Computed values

Nb₂SrBaO₆ (space group #225), external pressure of 2.5 GPa; HSE; V/N: 13 Å³/atom
Cu₂LiCsBr₄ (space group #23); HSE; heat of formation: -1.2 eV/atom
GaSc₂Y₃N₆ (space group #156), in the Y₃Sc₂InN₆ lattice; revPBE0; calculated energy band gap: 2.0 eV
hexagonal close-packed aluminium; HSE; N(E) within ~0.2 eV of EF: 0.372 states/eV per atom; mean Fermi velocity ⟨vF⟩: 16.56 10⁵ m/s
Au₂Cs₃Br (space group #71), external pressure of 2 GPa; r²SCAN; calculated energy band gap: 2.7 eV
In₅AlP₄Bi₂ (space group #156); DFT-LDA; V/N: 28 Å³/atom
Al₃CuP₂Se₂ (space group #115), +2% biaxial strain parallel to (001); r²SCAN; total energy per atom referenced to zero strain: 5.760 meV/atom; average in-plane stress (tensile positive): 2.153 GPa
SnInF₅ (space group #71), -1.5% biaxial strain parallel to (001); BEEF-vdW; total energy per atom referenced to zero strain: 3.385 meV/atom; average in-plane stress (tensile positive): -1.360 GPa
YLiS₂ (space group #164); SevenNet-0 (machine-learned potential); heat of formation: -1.8 eV/atom
Cu₃Mo (space group #59), in the MoNi₃ lattice; optPBE-vdW; calculated energy band gap: 0.0 eV
Pt₂SnS₄Se₂ (space group #156); r2SCAN+D3(BJ); heat of formation: -0.5 eV/atom
InBNP (space group #160); PET-OMAD-S (machine-learned potential); incompressibility: 131 GPa
PtTi₂SSe₅ (space group #156), external pressure of 4 GPa; HSE; calculated energy band gap: 0.0 eV
sulvanite-type copper vanadium telluride; DFT-LDA; V/N: 23 Å³/atom
SnSi7 (space group R3m), -3% biaxial strain in the (0001) plane; GFN1-xTB (tight binding); V/N: 22 Å³/atom
Zr2PdZn3In2 (space group P-4m2); GGA-PBEsol; elastic constant C33: 131.8 GPa; elastic constant C44: 36.78 GPa; νH: 0.395; polycrystalline longitudinal sound velocity: 4.160 km/s; isotropic aggregate VS: 1.730 km/s; θD^el: 224.4 K